monoclinic YGa$_2$Cu$_3$O$_6$ in No. 12 | AM05 (remark: doubtful: it includes the strain energy of another functional's geometry) | mixing energy relative to YCuO$_2$ and GaCuO$_2$ in the R$\bar{3}$m structure: 54.89 meV per atom